Simulation summary

According to r2SCAN+rVV10, BaBi2O4 [C2/m] (remark: without LO-TO splitting) has a highest zone-center phonon of 662 cm-1.
At the r2SCAN level, erbium niobate [C2/c, #15] (remark: without LO-TO splitting) shows a highest zone-center phonon of 814 cm-1.